First-principles data

MACE-MPA-0 (machine-learned potential) gives the (001) surface of Sc2IrO6 (space group P42/mnm) (14.0 Å film) a surface energy γ of 1.36 J m-2.